Computed values

| Formula | System | Functional | Remark | Result |
|---|---|---|---|---|
| reaction TaH2(Cp)* → TaH2* + (Cp)* on N-terminated ε-TaN(10-11) | - | harmonic transition-state theory on rev-vdW-DF2 | this method missed its lab check on barriers; a much lower path may exist; DFT didn't follow the whole path | log10(k_f/s⁻¹) at 200 °C -4.0; log10(k_f/s⁻¹) at 300 °C -1.0; log10(k_f/s⁻¹) at 400 °C 1.1; base-10 logarithm of the per-site reverse rate constant in s⁻¹ at 300 °C and unit coverages 8.0 |
| dissociation of surface-bound cyclo[CH(SiI)CHCHCHCH] into cyclo[CH(Si)CHCHCHCH]* and I* on Mo3Si(110) terminated by Si | - | harmonic transition-state theory on optB88-vdW//rev-vdW-DF2 | the same calculation in rev-vdW-DF2 missed its lab check on barriers | log10(k_f/s⁻¹) at 200 °C 12.2; log10(k_f/s⁻¹) at 300 °C 12.7; log10(k_f/s⁻¹) at 400 °C 13.0; base-10 logarithm of the per-site reverse rate constant in s⁻¹ at 300 °C and unit coverages 11.0 |
| reaction Al(CH3)3Cl* + RhCl2* → Al(CH3)2Cl* + Rh(CH3)Cl2* on the Al/Rh-terminated RhAl(110) surface | - | harmonic transition-state theory on rev-vdW-DF2 | this method missed its lab check on barriers; a pose with a barely broken bond is lower; the saddle is only one stage's, and another may be higher; DFT didn't follow the whole path | base-10 logarithm of the per-site forward rate constant in s⁻¹ at 200 °C and unit coverages 6.8; base-10 logarithm of the per-site forward rate constant in s⁻¹ at 300 °C and unit coverages 8.0; base-10 logarithm of the per-site forward rate constant in s⁻¹ at 400 °C and unit coverages 8.9 |
| cleavage of oxygen from surface-bound CH3O, with CH3 and O both staying adsorbed, on Al3Ta(110) terminated by aluminum | - | harmonic transition-state theory on RPBE//rev-vdW-DF2 | a structure isn't fully relaxed | log10(k_f/s⁻¹) at 200 °C -1.3; log10(k_f/s⁻¹) at 300 °C 1.4; log10(k_f/s⁻¹) at 400 °C 3.3; base-10 logarithm of the per-site reverse rate constant in s⁻¹ at 300 °C and unit coverages -6.2 |
| elementary step CCHCHCHCHC* + O* → CCHCHCHCC* + OH* on Ir(111) | - | harmonic transition-state theory on optB88-vdW//rev-vdW-DF2 | the same calculation in rev-vdW-DF2 missed its lab check on barriers | base-10 logarithm of the per-site forward rate constant in s⁻¹ at 200 °C and unit coverages -3.7; base-10 logarithm of the per-site forward rate constant in s⁻¹ at 300 °C and unit coverages -0.6; base-10 logarithm of the per-site forward rate constant in s⁻¹ at 400 °C and unit coverages 1.6; base-10 logarithm of the per-site reverse rate constant in s⁻¹ at 300 °C and unit coverages 3.3 |
| the reaction SiCl3F* → SiCl2F* + Cl* on Si-terminated PtSi(011) (axes b < a < c) | - | harmonic transition-state theory on r²SCAN+rVV10//rev-vdW-DF2 | the same calculation in rev-vdW-DF2 missed its lab check on barriers | log10(k_f/s⁻¹) at 200 °C 7.7; log10(k_f/s⁻¹) at 300 °C 8.5; log10(k_f/s⁻¹) at 400 °C 9.0; base-10 logarithm of the per-site reverse rate constant in s⁻¹ at 300 °C and unit coverages -5.5; common logarithm of the reaction probability per molecule striking the surface from the gas at 300 °C -4.3 |
| CNH2(a) → NH2(a) + C(a) on RuSi(110) (CsCl prototype, Ru/Si termination) | - | harmonic transition-state theory on optB88-vdW//rev-vdW-DF2 | the same calculation in rev-vdW-DF2 missed its lab check on barriers; the surface itself rearranges | log10(k_f/s⁻¹) at 200 °C 1.5; log10(k_f/s⁻¹) at 300 °C 3.6; log10(k_f/s⁻¹) at 400 °C 5.1 |
| N2(a) → 2 N(a) over Ni(111) | - | harmonic transition-state theory on rev-vdW-DF2 | this method missed its lab check on barriers | log10(k_f/s⁻¹) at 200 °C -8.5; log10(k_f/s⁻¹) at 300 °C -5.0; log10(k_f/s⁻¹) at 400 °C -2.5; base-10 logarithm of the per-site reverse rate constant in s⁻¹ at 300 °C and unit coverages -3.3; common logarithm of the reaction probability per molecule striking the surface from the gas at 300 °C -15.9 |
| C–H bond cleavage of C5H6* to C5H5* and H* over Si-terminated NiSi2(111) | - | harmonic transition-state theory on RPBE//rev-vdW-DF2 | - | log10(k_f/s⁻¹) at 200 °C 3.3; log10(k_f/s⁻¹) at 300 °C 5.2; log10(k_f/s⁻¹) at 400 °C 6.6; base-10 logarithm of the per-site reverse rate constant in s⁻¹ at 300 °C and unit coverages 4.9; common logarithm of the reaction probability per molecule striking the surface from the gas at 300 °C -9.7 |
| Cl-transfer step from adsorbed SiH2Cl to the Ru(0001) surface, SiH2Cl* → SiH2* + Cl* | - | harmonic transition-state theory on rev-vdW-DF2 | this method missed its lab check on barriers | log10(k_f/s⁻¹) at 200 °C 9.2; log10(k_f/s⁻¹) at 300 °C 9.8; log10(k_f/s⁻¹) at 400 °C 10.2; base-10 logarithm of the per-site reverse rate constant in s⁻¹ at 300 °C and unit coverages 5.6 |
| reaction cyclo[C(CF3)CHC(CF3)OSiO]* → SiOC(CF3)(CHC(CF3)(O))* on Rh(111) | - | harmonic transition-state theory on r²SCAN+rVV10//rev-vdW-DF2 | the same calculation in rev-vdW-DF2 missed its lab check on barriers; the slab's lower magnetic state isn't used | log10(k_f/s⁻¹) at 200 °C 10.8; log10(k_f/s⁻¹) at 300 °C 11.0; log10(k_f/s⁻¹) at 400 °C 11.2; log10(k_rev/s⁻¹) at 300 °C 10.5 |
| H-transfer step from adsorbed CH3CH2CH2 to the W(110) surface, CH3CH2CH2* → CH3CHCH2* + H* | - | harmonic transition-state theory on RPBE//rev-vdW-DF2 | - | log10(k_f/s⁻¹) at 200 °C 10.8; log10(k_f/s⁻¹) at 300 °C 11.2; log10(k_f/s⁻¹) at 400 °C 11.5; base-10 logarithm of the per-site reverse rate constant in s⁻¹ at 300 °C and unit coverages 5.9 |
| the reaction CCHCCHCO* → CHCCHC* + CO* on Co(0001) | - | harmonic transition-state theory on rev-vdW-DF2 | this method missed its lab check on barriers | log10(k_f/s⁻¹) at 200 °C 7.8; log10(k_f/s⁻¹) at 300 °C 8.8; log10(k_f/s⁻¹) at 400 °C 9.6; base-10 logarithm of the per-site reverse rate constant in s⁻¹ at 300 °C and unit coverages 1.5 |
| O-transfer step from adsorbed MoOBr2 to the Mo(111) surface, MoOBr2* → MoBr2* + O* | - | harmonic transition-state theory on r²SCAN+rVV10//rev-vdW-DF2 | the same calculation in rev-vdW-DF2 missed its lab check on barriers | log10(k_f/s⁻¹) at 200 °C 7.2; log10(k_f/s⁻¹) at 300 °C 8.3; log10(k_f/s⁻¹) at 400 °C 9.0; base-10 logarithm of the per-site reverse rate constant in s⁻¹ at 300 °C and unit coverages 7.9 |
| reaction Ni(CH2CHCH)(Cp)* → Ni(Cp)* + CH2CHCH* on Ni-terminated δ-Ni2Si(100) (axes b < a < c) | - | harmonic transition-state theory on RPBE//rev-vdW-DF2 | - | log10(k_f/s⁻¹) at 200 °C 9.7; log10(k_f/s⁻¹) at 300 °C 10.3; log10(k_f/s⁻¹) at 400 °C 10.8; base-10 logarithm of the per-site reverse rate constant in s⁻¹ at 300 °C and unit coverages 9.0 |
| the reaction HBr* → Br* + H* on Al-terminated Al3Ti(110) | - | harmonic transition-state theory on optB88-vdW//rev-vdW-DF2 | the same calculation in rev-vdW-DF2 missed its lab check on barriers | log10(k_f/s⁻¹) at 200 °C 12.0; log10(k_f/s⁻¹) at 300 °C 12.0; log10(k_f/s⁻¹) at 400 °C 12.0; base-10 logarithm of the per-site reverse rate constant in s⁻¹ at 300 °C and unit coverages 0.6; common logarithm of the reaction probability per molecule striking the surface from the gas at 300 °C -0.2 |
| surface reaction CNH(ads) → NH(ads) + C(ads) on Si-terminated IrSi(011) (lattice constants b < a < c) | - | harmonic transition-state theory on RPBE//rev-vdW-DF2 | - | log10(k_f/s⁻¹) at 200 °C -11.0; log10(k_f/s⁻¹) at 300 °C -6.8; log10(k_f/s⁻¹) at 400 °C -3.8; base-10 logarithm of the per-site reverse rate constant in s⁻¹ at 300 °C and unit coverages 8.2 |
| reaction Ti(CH3C(CH2)CH3)(N(CH3)2)2Cl* → Ti(N(CH3)2)2Cl* + CH3C(CH2)CH3* on Al-terminated γ-TiAl(110) | - | harmonic transition-state theory on r²SCAN+rVV10//rev-vdW-DF2 | the same calculation in rev-vdW-DF2 missed its lab check on barriers; the program warned about an electronic state; the slab's lower magnetic state isn't used | log10(k_f/s⁻¹) at 200 °C 7.3; log10(k_f/s⁻¹) at 300 °C 8.5; log10(k_f/s⁻¹) at 400 °C 9.3; base-10 logarithm of the per-site reverse rate constant in s⁻¹ at 300 °C and unit coverages 0.2 |
| reaction chain-C6* → CCCCC* + C* on Al-terminated θ-CuAl2(001) | chain-C6: a chain of bare carbon atoms | harmonic transition-state theory on RPBE//rev-vdW-DF2 | the surface itself rearranges | log10(k_f/s⁻¹) at 200 °C -2.8; log10(k_f/s⁻¹) at 300 °C -0.1; log10(k_f/s⁻¹) at 400 °C 1.8; base-10 logarithm of the per-site reverse rate constant in s⁻¹ at 300 °C and unit coverages -0.8 |
| the reaction SiI2N(CH3)2* → N(CH3)2* + SiI2* on Si-terminated TaSi2(10-12) | - | harmonic transition-state theory on optB88-vdW//rev-vdW-DF2 | the same calculation in rev-vdW-DF2 missed its lab check on barriers | log10(k_f/s⁻¹) at 200 °C 7.1; log10(k_f/s⁻¹) at 300 °C 8.2; log10(k_f/s⁻¹) at 400 °C 8.9; base-10 logarithm of the per-site reverse rate constant in s⁻¹ at 300 °C and unit coverages 8.4 |
| reaction cyclo[CH(SiH2)CHCHCHCH]* → (Cp)* + SiH2* on Sc/Si-terminated ScSi(010) (axes c < a < b) | - | harmonic transition-state theory on rev-vdW-DF2 | this method missed its lab check on barriers; the program warned about an electronic state | log10(k_f/s⁻¹) at 200 °C 10.2; log10(k_f/s⁻¹) at 300 °C 10.7; log10(k_f/s⁻¹) at 400 °C 11.0; base-10 logarithm of the per-site reverse rate constant in s⁻¹ at 300 °C and unit coverages 2.5 |
| MoCl2* decomposition to MoCl* + Cl* over Mo/N-terminated β-Mo2N(001) | - | harmonic transition-state theory on r²SCAN+rVV10//rev-vdW-DF2 | the same calculation in rev-vdW-DF2 missed its lab check on barriers | log10(k_f/s⁻¹) at 200 °C 6.9; log10(k_f/s⁻¹) at 300 °C 8.0; log10(k_f/s⁻¹) at 400 °C 8.8; base-10 logarithm of the per-site reverse rate constant in s⁻¹ at 300 °C and unit coverages 10.0 |
| decomposition SiClI3* → SiClI2* + I* over MnP-structured RhSi (011), Si termination, axes b < a < c | - | harmonic transition-state theory on RPBE//rev-vdW-DF2 | a reactant or product has no intact minimum; further bonds break past the saddle; the reactant is unbound in this method, so this means little | log10(k_f/s⁻¹) at 200 °C 13.0; log10(k_f/s⁻¹) at 300 °C 13.1; log10(k_f/s⁻¹) at 400 °C 13.1 |
| decomposition of adsorbed CH3N(CH3)CCH to adsorbed N(CH3)2 and adsorbed CHC on Al/Ni-terminated NiAl(110) | - | harmonic transition-state theory on optB88-vdW//rev-vdW-DF2 | the same calculation in rev-vdW-DF2 missed its lab check on barriers | log10(k_f/s⁻¹) at 200 °C 6.4; log10(k_f/s⁻¹) at 300 °C 7.5; log10(k_f/s⁻¹) at 400 °C 8.4; base-10 logarithm of the per-site reverse rate constant in s⁻¹ at 300 °C and unit coverages 9.4; common logarithm of the reaction probability per molecule striking the surface from the gas at 300 °C 0.0 |